First-principles data

crystal  space group  case  theory  remark  surface energy γ [J/m^2]
β-strontium disilicide  I41/amd  (1 1 0) surface, 7.9 Å film  GGA-PBE  -  0.68
ScZrCu2  P4/mmm  (1 1 0) surface, 9.0 Å film  r2SCAN meta-GGA  doubtful: it includes the strain energy of another functional's geometry  1.45